Simulation summary

compound & symmetry & method & EFG V$_{zz}$ (Ag) [×10²¹ V/m²] & Ag-site field-gradient asymmetry parameter & EFG V$_{zz}$ (Se) [×10²¹ V/m²] & Se-site field-gradient asymmetry parameter & EFG V$_{zz}$ (S) [×10²¹ V/m²] & S-site field-gradient asymmetry parameter \\
\hline
ordered Ag$_{2}$Se$_{0.5}$S$_{0.5}$ & P4mm, No. 99 & DFT (r2SCAN) & -15.7 & 0.01 & 2.35 & 0.00 & -0.85 & 0.00 \\